DFT results

Formula & Space group & Case & Theory & Remark & Result \\
\hline
Bi2In3Ca(0 0 1) surface & No. 15 & film thickness 17.9 Å & HSE12 & - & theoretical band gap 0.00 eV \\
ordered InSe0.75S0.25 & - & sheet & vdW-DF3-opt2 & doubtful & electron affinity 4.79 eV \\